* F diffusion along the coincidence interface of Ir(111) with Ta-terminated WC-type TaN(0001), commensurate 16:13 interface supercell, rotated 13.9°, TaN strained 2.7%/2.7%: PBEsol (remark: the same calculation in r2SCAN missed its lab check; an idealized interface; metastable, as the host can rebuild around the defect) energy of the pair of substitutional F and a vacancy on Ir sites above the most stable state of F there 2.03 eV